First-principles data

H adatom on Ir(211) precovered with 3.7 N atoms per nm² (A = 1.09 nm²) was studied in RPBE//rev-vdW-DF2 (remark: the same calculation in rev-vdW-DF2 missed its lab check on clean surfaces), where its formation energy (against H2(g)) equals -0.27 eV and its change in adsorption energy from the clean surface (positive if weaker) equals 0.38 eV.
the O-site F dopant in amorphous InGaZnO (In/Ga/Zn = 2/1/3) (O site originally coordinated by Ga (1.78 Å) and two Zn (1.88, 1.97 Å), EF at the CBM, referenced to ½F2 and ½O2) was studied in r2SCAN (remark: a learned potential made the glass; not checked against measurements; one site in one model), where its formation energy (charge +1) equals -1.23 eV.
Within optB88-vdW//rev-vdW-DF2, NiI adsorbed on the Al/Ni-terminated NiAl(110) surface (remark: the same calculation in rev-vdW-DF2 missed its lab check) is found to have a formation energy (against Ni(s), HI(g) and H2(g)) of -0.91 eV.
Within HSE06 (relaxed in HSE06), the O2 interstitial in amorphous InGaZnO4 with a low mass density of 5.24 g cm⁻³ (EF = E_CBM, with respect to O2(g), site bordering a void, geometry at charge 0: spin-triplet O2, both O atoms without metal bonds) (remark: a learned potential made the glass; not checked against measurements, and a related check on crystals missed; without dispersion; one site in one model) is found to have a formation energy (charge 0) of 0.31 eV, a formation energy (charge -1) of 0.25 eV and a formation energy (charge -2) of 0.04 eV.
O-site F in amorphous Ga-Zn mixed oxide ([Ga]:[Zn] = 2:1) (at an O site with original Ga–O bond lengths of 1.89, 1.93 and 1.96 Å, EF at the CBM, referenced to ½F2 and ½O2) was studied in DD-PBE0 (remark: a learned potential made the glass; not checked against measurements; one site in one model), where its formation energy (charge +1) equals 0.04 eV.
Within optB88-vdW//rev-vdW-DF2, CHC* on Si-terminated TiSi2(021) (C49 phase, cell with a < c < b) (remark: the same calculation in rev-vdW-DF2 missed its lab check) is found to have a formation energy (against CH4(g) and H2(g)) of 2.60 eV.
Within r²SCAN+rVV10//rev-vdW-DF2, Al(CH3)F adsorbed on Mo(111) (remark: the same calculation in rev-vdW-DF2 missed its lab check; some starts fell apart, so it may be short-lived) is found to have a formation energy (against Al(s), CH4(g), HF(g) and H2(g)) of -3.36 eV.
Within r²SCAN+rVV10//rev-vdW-DF2, Ta(HI)(NH)I2(ads) on nitrogen-terminated ε-TaN(10-11) (remark: the same calculation in rev-vdW-DF2 missed its lab check; some starts fell apart, so it may be short-lived) is found to have a formation energy (against Ta(s), HI(g), NH3(g) and H2(g)) of -6.43 eV.
Within HSE06, an H-occupied O vacancy in amorphous Ga-Zn oxide with Ga:Zn = 5:1 (site-averaged, N = 5, first shell 2 Ga + 1 Zn, EC − EF = 0, w.r.t. ½O2 and ½H2) (remark: a learned potential made the glass; not checked against measurements) is found to have a formation energy (charge +1) of 3.87 eV and a formation energy (charge -1) of 4.19 eV.
a Se vacancy near the interface of h-BN on monolayer WSe2 (1.6 Å into the monolayer WSe2 from interface 2, at a site bonded to 3 W, Fermi level at the VBM of monolayer WSe2, against trigonal Se) was studied in r²SCAN+rVV10 (remark: one site in one model; not converged with the cell's size; not checked against measurements), where its formation energy (charge 0) equals 3.05 eV and its formation energy (charge -1) equals 4.15 eV.
Within optB88-vdW//rev-vdW-DF2, BCl2* on Ru(0001) (remark: the same calculation in rev-vdW-DF2 missed its lab check; some starts fell apart, so it may be short-lived) is found to have a formation energy (against HCl(g), BH3(g) and H2(g)) of -3.16 eV.
Within r²SCAN+rVV10//rev-vdW-DF2, MoO2(NH3)Br2(ads) on β-Mo2N(001) (Mo/N-term.) (remark: the same calculation in rev-vdW-DF2 missed its lab check) is found to have a formation energy (against Mo(s), HBr(g), NH3(g), H2O(g) and H2(g)) of -7.84 eV.
Within r²SCAN+rVV10//rev-vdW-DF2, Co(CH3CH(CH3)NCHCNCH(CH3)CH3)(iPr-dad) adsorbed on Co/Si-terminated CoSi(100) (iPr-dad: 1,4-diisopropyl-1,4-diazabutadiene) (remark: the same calculation in rev-vdW-DF2 missed its lab check; the energy of spin polarization is rev-vdW-DF2's; the slab's lower magnetic state isn't used) is found to have a formation energy (against Co(s), CH4(g), NH3(g) and H2(g)) of 13.91 eV.
Within r2SCAN, a neutral V_{C} center in MoC (space group P-6m2, no. 187) (chemical-potential range limited by precipitation of the pure elements or by vacancies forming spontaneously, without other compounds as competing phases) (remark: not checked against measurements) is found to have a formation energy (Mo-rich) of 1.68 eV and a formation energy (C-rich) of 2.10 eV.
an interstitial N2 molecule in amorphous In-Ga-Zn oxide (In:Ga:Zn = 4:2:3) (at a void-edge site hosting molecular N2 at q = 0, neither N coordinated to a metal, EF = EC, N2 gas reference) was studied in r2SCAN (remark: a learned potential made the glass; not checked against measurements; without dispersion; one site in one model), where its formation energy (charge 0) equals 0.87 eV.
Within HSE06 (relaxed in HSE06), a-In-Zn-O (In:Zn = 1:1) containing an F_i defect (at a site where it rests at charge -1 as a fluoride ion, with F bonded to Zn at 2.18 Å, In at 2.22 Å, In at 2.36 Å, In at 2.46 Å, Fermi level at the conduction band minimum, against ½F2) (remark: a learned potential made the glass; not checked against measurements; one site in one model) is found to have a formation energy (charge -1) of -3.19 eV.
Within optB88-vdW//rev-vdW-DF2, acac adsorbed on Cu(111) (acac: acetylacetonate) (remark: the same calculation in rev-vdW-DF2 missed its lab check) is found to have a formation energy (against CH4(g), H2O(g) and H2(g)) of 4.75 eV.
an extra H2O (molecular or dissociated to form two hydroxyls) in amorphous In2O3 (at a site beside a void where it rests at charge 0 as two hydroxyls, with O bonded to In at 2.16 Å, In at 2.29 Å, In at 2.31 Å, and O bonded to In at 2.12 Å, In at 2.24 Å, In at 2.63 Å, Fermi level at the conduction band minimum, against water vapour) was studied in HISS (remark: a learned potential made the glass; not checked against measurements, and a related check on crystals missed; without dispersion; one site in one model), where its formation energy (charge 0) equals -1.75 eV.
SiCl2N(CH3)2 adsorbed on Co/Si-terminated CoSi2(110) was studied in RPBE//rev-vdW-DF2 (remark: the same calculation in rev-vdW-DF2 missed its lab check), where its formation energy (against CH4(g), NH3(g), SiH4(g), HCl(g) and H2(g)) equals 0.35 eV.
Within RPBE//rev-vdW-DF2, H adatom on Rh(111) precovered with 11.9 F atoms per nm² (A = 1.01 nm²) (remark: the same calculation in rev-vdW-DF2 missed its lab check on clean surfaces) is found to have a formation energy (against H2(g)) of 0.43 eV and a change in adsorption energy from the clean surface (positive if weaker) of 0.81 eV.
Within r²SCAN+rVV10//rev-vdW-DF2, Sc(MeCp)2 adsorbed on Sc/Si-terminated ScSi(010) (axes c < a < b) (remark: the same calculation in rev-vdW-DF2 missed its lab check) is found to have a formation energy (against Sc(s), CH4(g) and H2(g)) of 9.91 eV.
cyclo[CH2CH2CHCHCH](ads) on Si-terminated MoSi2(10-11) (hexagonal phase) was studied in optB88-vdW//rev-vdW-DF2 (remark: the same calculation in rev-vdW-DF2 missed its lab check), where its formation energy (against CH4(g) and H2(g)) equals 4.28 eV.
SiH(CH3)2* on Ni(111) was studied in RPBE//rev-vdW-DF2 (remark: the same calculation in rev-vdW-DF2 missed its lab check), where its formation energy (against CH4(g), SiH4(g) and H2(g)) equals 0.01 eV.
AlI2 adsorbed on the Al/Sc-terminated Al3Sc(111) surface was studied in rev-vdW-DF2 (remark: this method missed its lab check), where its formation energy (against Al(s), HI(g) and H2(g)) equals -3.38 eV.